We ran r2SCAN+rVV10 on one Ne atom in amorphous MgSiO3 (at one cell's bottleneck, in a ring of 4 Mg, 1 Si and 5 O atoms, centred 2.02 Å from the nearest atom of the undisturbed glass, closest contact Ne to Mg 2.27 Å, at the transition state) (remark: a learned potential made the glass; bonds of the glass change; counted from a lower form of the glass) and found that its net charge on the Ne atom by Bader partitioning is -0.07 e, its maximum displacement magnitude among the glass matrix atoms is 0.99 angstrom and its strain energy E<sub>strain</sub> of the host glass is 0.49 eV. We ran HSE06 ΔSCF on r2SCAN geometries on an O atom (neighbours Zn at 1.92 Å (which has 4 O), Zn at 1.97 Å (4 O), Zn at 1.99 Å (4 O), In at 2.22 Å (6 O); 3.55 Å from the defect) at an O vacancy (charge 0; the missing O was bonded to 4 Zn; nearest metals Zn at 1.6 Å, Zn at 1.7 Å, Zn at 1.8 Å, Zn at 2.4 Å and Zn at 3.4 Å) in amorphous indium-zinc oxide (1:2 In:Zn) (remark: not checked against measurements; a learned potential made the glass) and found that its O 1s core-level binding energy shift relative to the O average in the defect-free film is 0.14 eV. We ran r2SCAN+rVV10 on the reaction H(surface) + 1/2 Cl2(g) → Cl(surface) + 1/2 H2(g) on H-terminated 4H-SiC(0001) (one H per top Si) with 9.2 H per nm² replaced by Cl (simulation cell with a 0.98 nm² cross-section parallel to the surface) (remark: this method missed its lab check on metals; a rebuilt layer, which a real surface needn't reach; on the hexagonally stacked one of this polytype's two terraces) and found that its mean ΔE<sub>rxn</sub> from zero up to this coverage is -1.65 eV. When the reaction O-GaEt2* + H2O2 → O-GaEt(OOH)* + C2H6 (co-reactant's ligand exchange; following O-H* + GaEt3 → O-GaEt2* + C2H6; the grafted Ga is bonded to one O and one OH of the surface) on α-cristobalite SiO2(101) with 4.9 single silanols per nm² (1.63 nm² cell) is calculated with r2SCAN+rVV10, the top of the slab's occupied states referenced to vacuum after the step once any gaseous product has left is -6.22 eV, the slab ε<sub>LUMO</sub> referenced to the vacuum level (after the step, any evolved gas removed) is -1.75 eV and the change in slab dipole per cell along the outward normal from before to after the step, once any volatile product has left is -0.24 e Å. We ran r2SCAN-D4/SMD//B3LYP-D4 with no outer waters on the aqueous conversion of [Hf(C2H2O3)(H2O)6]²⁺ (dodecahedral, singlet, ligand bound by 1 alcohol O and 1 carboxyl O) to [Hf(C2H3O3)(OH)(H2O)4]²⁺ (pentagonal bipyramidal, singlet, ligand bound by 1 alcohol OH and 1 carboxyl O, protonated at coordinated alcohol O) (balanced by liquid water; ligand, in any protonation state: glycolate) (remark: not checked against measurements) and found that its standard Gibbs energy change (ΔG°, 25 °C) is 0.7 kJ/mol. We ran DD-RSH-CAM on substitutional K on the Te site (KTe) in α-tellurium dioxide (space group #92) and found that its highest stable charge q is 1 e and its lowest stable charge state is -3 e. When aqueous [Sr(C2H3O2)(OH)(H2O)6] (distorted capped square antiprismatic, singlet, ligand bound by 2 carboxyl O; ligand, in any protonation state: acetate) is calculated with ωB97M-V/SMD//B3LYP-D4 with no outer waters, the E(HOMO) is -10.053 eV, the ε<sub>LUMO</sub> (orbital may be diffuse) is 0.434 eV, the solvation free energy (continuum model) is -153.2 kJ/mol and the μ is 8.55 D. We ran transition-state theory with Eckart tunneling on CCSD(T)//ωB97X-D3(BJ) on the oxidative addition reaction CuCl + HBr → CuHBrCl in the gas phase (remark: the same calculation in ωB97M-V missed its lab check on rates; needs a change of spin, so may be far slower; may be far slower at low pressure; a path in another spin may be far faster; its basis overbinds saddles with such heavy atoms, so the barrier is probably too low) and found that its triplet-channel log₁₀[k<sub>∞</sub>(100 °C)/(cm³ molecule⁻¹ s⁻¹)] is -44.6, its triplet-channel log₁₀[k<sub>∞</sub>(200 °C)/(cm³ molecule⁻¹ s⁻¹)] is -37.5, its triplet-channel log₁₀[k<sub>∞</sub>(300 °C)/(cm³ molecule⁻¹ s⁻¹)] is -32.8 and its triplet-channel log₁₀[k<sub>∞</sub>(400 °C)/(cm³ molecule⁻¹ s⁻¹)] is -29.5. When gaseous IrCp(CO)(N2) (name: carbonyl(cyclopentadienyl)(dinitrogen)iridium) is calculated with G0W0@ωB97X-D3(BJ)//ωB97X-D3(BJ) (remark: not checked against measurements), the binding energy of occupied level 13, counted from the highest, with levels of like energy grouped is 16.2 eV, the binding energy of occupied level 14, counted from the highest, with levels of like energy grouped is 18.1 eV, the binding energy of occupied level 15, counted from the highest, with levels of like energy grouped is 18.4 eV, the binding energy of occupied level 16, counted from the highest, with levels of like energy grouped is 18.5 eV, the binding energy of occupied level 17, counted from the highest, with levels of like energy grouped is 18.5 eV and the binding energy of occupied level 18, counted from the highest, with levels of like energy grouped is 20.2 eV. When gaseous MnCp(CO)2(PH3)⁺ (doublet, cation of: dicarbonyl(cyclopentadienyl)(phosphine)manganese) is calculated with ωB97X-D3(BJ), the smallest manganese–carbon internuclear separation (central atom to ligand) is 1.878 angstrom, the maximum centre-to-ligand Mn–C distance is 2.166 angstrom, the Mn–P distance is 2.297 angstrom, the C–Mn–C angle is 87 deg, the C–Mn–Ct angle (Ct = cyclopentadienyl centroid) is 123 deg and the smallest carbon–manganese–phosphorus angle is 94 deg. When the reaction Ti(N(CH3)2)3Cp(g) + SiH3N(CH3)2(g) → TiSi(s) + HN(CH3)2(g) + 3 CH3NCH2(g) + 5/2 C2H4(g) is calculated with RPBE//rev-vdW-DF2 (remark: this method missed its lab check, putting depositions too far uphill), the ZPE-uncorrected reaction energy (electronic energies only) is 2.77 eV, the reaction free energy ΔG(T = 200 °C, p<sub>i</sub> = 1 bar for each gas) is -0.80 eV, the reaction free energy ΔG(T = 300 °C, p<sub>i</sub> = 1 bar for each gas) is -1.51 eV and the reaction free energy ΔG(T = 400 °C, p<sub>i</sub> = 1 bar for each gas) is -2.21 eV. When the Co monomer on Ta(110) with a quarter of the first-layer atoms replaced by Ru is calculated with PBEsol (remark: not checked against measurements; the added element's arrangement is assumed), the surface migration energy by the hopping mechanism, easiest direction is 0.726 eV. When the band of the bend of CH bonded to two C and Ru (the 6th highest in wavenumber of 6 such; 3 modes per cell) at the reacting site after the step RuCp2 → Ru(C5H5)* + C5H5* on pristine Rh(111) slab (cell covering 1.0 square nanometres) is calculated with rev-vdW-DF2 (remark: such values missed their lab check in r2SCAN+rVV10; the product may have lower forms), the intensity-weighted band center in the harmonic approximation is 770 cm⁻¹. We ran LAK on r2SCAN geometries on an O atom (bonded to 3 Ga; 3.20 Å from the defect) at an O vacancy holding two H (charge 0; as two H on metals; the missing O was bonded to 3 Ga; nearest metals Ga at 1.7 Å, Ga at 2.1 Å, Ga at 2.9 Å, Ga at 3.2 Å and Ga at 3.5 Å) in amorphous Ga<sub>2</sub>O<sub>3</sub> (remark: such values missed their lab check; a learned potential made the glass) and found that its C_Q(¹⁷O) is 5.44 MHz. We ran r2SCAN+rVV10 on rev-vdW-DF2 geometries on an ordered monolayer of the phosphonic acid C11H26NO3P (R-PO(OH)2 → RPO3H* + ½ H2, R = 11-aminoundecyl) on bare Pt(111) (remark: not checked against measurements; a small difference, which magnifies errors) and found that its energy change per molecule added on taking the packing density from 3.75 to 4.28 per nm² (negative if energy is released) is -1.2 eV. When the elementary step Mo(acac)3* → Mo(CH<sub>3</sub>C(O)CC(CH<sub>3</sub>)O)(acac)2* + H* on Mo(110) with 14.3 Zn nm⁻² preadsorbed (1.75 nm² cell, acac: acetylacetonate) is calculated with rev-vdW-DF2, the C-H bond length in the transition state (breaking bond) is 1.86 angstrom, the abs(ν<sub>imag</sub>) at the TS, rigid slab is 739 cm⁻¹, the net Bader charge of the adsorbate at the transition state is -0.88 e and the ΔE<sub>ZPE</sub>‡ for the forward reaction is -0.22 eV. When Er on Al's site in ScAl7N8 (space group Cm) (an ordered alloy, on the 2a site with 4 N neighbours at a mean 1.91 Å) is calculated with DD-RSH-CAM (remark: this charge state isn't settled), the nearest-neighbour Er–N distance, charge state +1 is 2.15 angstrom, the Er off-site displacement, q = +1 is 0.13 angstrom, the nearest-neighbour Er–N distance, charge state 0 is 2.17 angstrom, the Er off-site displacement, q = 0 is 0.06 angstrom, the nearest-neighbour Er–N distance, charge state -1 is 2.18 angstrom and the Er off-site displacement, q = -1 is 0.16 angstrom. When Si–Ge bond oxidation by aqueous H<sub>2</sub>O<sub>2</sub>/NH<sub>3</sub> in the Si(GeH<sub>3</sub>)<sub>2</sub>(OH)-GeH<sub>3</sub> cluster model of SiGe (microsolvated by 3 additional waters, 1 M etchant with its components preassociated, oxidation via a stepwise route) is calculated with r2SCAN-D4/SMD//B3LYP-D4 (remark: this method missed its lab check; the change with temperature is unreliable; ωB97M-V's barriers for Ge and SiGe are far above those from measured etch rates), the log10 of the per-bond transition state theory rate in s⁻¹ at 80 °C with 1 M preformed etchant complex is 2.0. We ran ωB97M-V/C-PCM//B3LYP-D4 on the aqueous H<sub>2</sub>O<sub>2</sub>/F⁻ oxidation of the Si-C bond of the cluster Si(OH)<sub>2</sub>F-CH<sub>2</sub>SiH<sub>3</sub>, modelling SiC or SiCO (microsolvated by 3 additional waters, 1 M etchant with its components preassociated, oxidation via a stepwise route) (remark: this method missed its lab check; probably too high, as this functional overestimates saddles with a long O-O bond) and found that its ΔG‡(25 °C, largest rise from reactants or any earlier minimum) is 141.3 kJ/mol and its log10 of the per-bond transition state theory rate in s⁻¹ at 25 °C with 1 M preformed etchant complex is -12.0. When Hf on Al's site next to N on O's site in rhombohedral LaAlO3 (space group R-3c) (charge 0) is calculated with r2SCAN, the average net Bader charge of 4 oxygen atoms at a distance of 2.3 Å from the defect centre is -1.46 e, the Bader partial charge q on one lanthanum atom lying 2.8 Å from the defect center is 2.10 e, the Bader partial charge q on one aluminum atom lying 2.8 Å from the defect center is 2.50 e, the average net Bader charge of 2 lanthanum atoms at a distance of 2.9 Å from the defect centre is 2.12 e, the Bader partial charge q on one lanthanum atom lying 3.0 Å from the defect center is 2.13 e and the Bader partial charge q on one oxygen atom lying 3.1 Å from the defect center is -1.47 e. When the N-N pair (NO–NO) in magnesium oxide (MgO) (space group #225) (charge +1, spin 1/2, about D2h symmetry, nucleus: Mg with 5 O at 2.07 to 2.12 Å and 1 N at 2.25 Å, 2.25 Å from the atom with the most spin, mean of 4 alike) is calculated with r2SCAN on HSE06 geometries (remark: this charge is never the stable one; the isotropic part lacks core polarization), the ²⁵Mg isotropic hyperfine coupling constant is -8.03 MHz and the axial component b of the ²⁵Mg hyperfine tensor (A<sub>∥</sub> = A<sub>iso</sub> + 2b) is -1.20 MHz. We ran transition-state theory on r2SCAN+rVV10 on the reaction Ge-O + NH3 → Ge-NH2 + H-O of one molecule with one Ge-O bond in a-GeO<sub>2</sub> (representative 1.76 Å Ge–O bond, attacked Ge with Ge–O distances 1.74, 1.75, 1.76, 1.77 Å, leaving O bonded to 2 Ge at 126° to the bond) (remark: not checked against measurements; a learned potential made the glass; other bonds change too; the highest of 2 saddles; includes the molecule's move from another atom, where it may react more easily; rough, as the saddle's unstable mode wasn't resolved; the attacked bond doesn't fully break; a higher saddle may lie on the way; no tunnelling or back reaction) and found that its decadic logarithm of the kinetic prefactor in s⁻¹ with the zero-point vibrational term at 25 °C is 13.0, its log₁₀ of the elementary-step rate constant in s⁻¹ once the molecule has reached the bond, at 400 °C is -0.8, its decadic logarithm of the kinetic prefactor in s⁻¹ with the zero-point vibrational term at 400 °C is 12.6, its log₁₀ of the elementary-step rate constant in s⁻¹ once the molecule has reached the bond, at 900 °C is 4.8 and its decadic logarithm of the kinetic prefactor in s⁻¹ with the zero-point vibrational term at 900 °C is 12.4. We ran LAK on r2SCAN geometries on an O atom (bonded to 3 Ga; 2.51 Å from the defect) at interstitial H (charge -1; as a hydroxyl; nearest metals Ga at 2.5 Å, Ga at 2.7 Å, Ga at 3.1 Å, Ga at 3.3 Å and Ga at 3.3 Å) in amorphous gallium-zinc oxide (2:1 Ga:Zn) (remark: such values missed their lab check; a learned potential made the glass; metals trap two of the electrons; includes a lasting rearrangement of the glass) and found that its C_Q(¹⁷O) is 4.29 MHz. We ran LAK on r2SCAN geometries on GaP (F-43m) with Mg on 1.56% of the Ga sites (3.9×10²⁰ cm⁻³) (periodic array of neutral dopants, at the undoped r2SCAN lattice, no spin-orbit coupling) (remark: not checked against measurements) and found that its Fermi level depth below the valence band maximum (undoped host, rigid-band approximation, same hole concentration) is 0.132 eV and its Fermi-level density of states N(E<sub>F</sub>) for the same number of holes in rigid host bands is 4.5e+21 per eV per cm³. When the loss of one F atom from adsorbed Al(CH<sub>3</sub>)ClF to the Al/Ru-terminated RuAl(110) surface, leaving Al(CH<sub>3</sub>)Cl* and F* is calculated with harmonic transition-state theory on optB88-vdW//rev-vdW-DF2 (remark: the same calculation in rev-vdW-DF2 missed its lab check on barriers; no saddle was found on the path), the log10 k<sub>fwd</sub> (s⁻¹) at 200 °C is 7.3, the log10 k<sub>fwd</sub> (s⁻¹) at 300 °C is 8.5, the log10 k<sub>fwd</sub> (s⁻¹) at 400 °C is 9.4 and the base-10 logarithm of the reactive sticking coefficient at 300 °C is 0.0. We ran G0W0@ωB97X-D3(BJ)//ωB97X-D3(BJ) on gaseous MgCp(tBu) (name: (tert-butyl)(cyclopentadienyl)magnesium) (remark: not checked against measurements) and found that its binding energy of occupied level 2, counted from the highest, with levels of like energy grouped is 8.9 eV, its binding energy of occupied level 3, counted from the highest, with levels of like energy grouped is 11.2 eV, its binding energy of occupied level 4, counted from the highest, with levels of like energy grouped is 12.7 eV, its binding energy of occupied level 5, counted from the highest, with levels of like energy grouped is 13.1 eV, its binding energy of occupied level 6, counted from the highest, with levels of like energy grouped is 13.2 eV and its binding energy of occupied level 7, counted from the highest, with levels of like energy grouped is 13.6 eV. When gaseous Ru(chd)(CO)3 (name: tricarbonyl(1,3-cyclohexadiene)ruthenium) is calculated with G0W0@ωB97X-D3(BJ)//ωB97X-D3(BJ) (remark: not checked against measurements), the binding energy of occupied level 1, counted from the highest, with levels of like energy grouped is 8.1 eV, the binding energy of occupied level 2, counted from the highest, with levels of like energy grouped is 9.0 eV, the binding energy of occupied level 3, counted from the highest, with levels of like energy grouped is 9.0 eV, the binding energy of occupied level 4, counted from the highest, with levels of like energy grouped is 9.3 eV, the binding energy of occupied level 5, counted from the highest, with levels of like energy grouped is 9.6 eV and the binding energy of occupied level 6, counted from the highest, with levels of like energy grouped is 11.3 eV. We ran PBEsol on HSE06 geometries on the S-vacancy pair (SAs–VGa) in zinc-blende gallium arsenide (charge -1, spin 1/2, about Cs symmetry, nucleus: As with 4 Ga at 2.45 to 2.47 Å, 4.16 Å from the atom with the most spin, mean of 2 alike) (remark: the isotropic part lacks core polarization; in a test radical the isotropic part was over 25% off the all-electron value) and found that its A<sub>iso</sub>(⁷⁵As) is 8.97 MHz and its axial hyperfine interaction parameter b for ⁷⁵As (where A∥ = a + 2b) is 10.1 MHz. When an interstitial C atom close to the interface between SiO<sub>2</sub> and 4H-SiC(1-100) (d = 6.2 Å into 4H-SiC (interface 2), q = +2: 1 C + 2 Si bonded, q = -2: 4 Si bonded) is calculated with HSE06 (remark: one site in one model; the defect moves or rebonds away from this site), the net spin magnetic moment in charge state -2 is 0.00 μB, the shortest bond length of the C atom, to Si, charge state -2 is 1.790 angstrom and the intrinsic atomic orbital (IAO) partial charge of C in charge state -2 is -1.08 e. When an O atom (bonded to 3 In; 2.64 Å from the defect) at interstitial H (charge +1; as a hydroxyl; nearest metals In at 2.4 Å, In at 2.6 Å, In at 2.7 Å, Ga at 2.8 Å and Ga at 2.8 Å) in In-Ga-Zn oxide (amorphous, 4:1:1 metal atomic ratio) is calculated with r2SCAN (remark: not checked against measurements; a learned potential made the glass; includes a lasting rearrangement of the glass; without the cell's charged background, about 0.2 eV higher per unit of positive charge; with the core hole its sign may differ), the ΔE<sub>B</sub>(O 1s, initial state) with respect to the pristine-film O average is -0.48 eV and the initial-state O 1s core-level binding energy shift relative to the same atom in the defect-free structure is 0.08 eV. We ran HSE06 on the Nb-Si pair (NbHf–SiHf) in monoclinic hafnium oxide (charge 0, spin 1/2, about C1 symmetry, nucleus: Nb with 7 O at 2.01 to 2.27 Å, part of the defect and with the most spin) (remark: not checked against measurements; the sign means little, as η is near 1) and found that its ⁹³Nb quadrupolar coupling constant (C<sub>Q</sub>) is -79.4 MHz and its EFG asymmetry parameter η is 0.91. We ran r2SCAN on Ge segregant at the Al-terminated Mo(110)/α-Al<sub>2</sub>O<sub>3</sub>(0001) coincidence interface (most stable site, solute coverage 1 atom per 0.77 nm², 11:4 coincidence cell, 7.1° rotation, Al<sub>2</sub>O<sub>3</sub> strained 2.4% and -3.9%) (remark: an idealized interface, with no sites tried inside the Al2O3) and found that its shortest Ge–Mo interatomic distance involving the solute is 2.72 angstrom, its shortest Ge–Al interatomic distance involving the solute is 3.02 angstrom, its shortest Ge–O interatomic distance involving the solute is 3.42 angstrom, its net atomic charge of the Ge solute (Bader) is -0.75 e and its site volume of the Ge solute from Voronoi tessellation is 17.8 Å3.